- La2MnSnO6 (Fm-3m), under an applied pressure of 10 GPa: PBEsol+U net magnetic moment 0.49 μB per atom
- Sc5InN6 (P2/m), (001) in-plane biaxial strain of +2.4%: WC hole mass (harmonic mean over directions) 0.409 m_e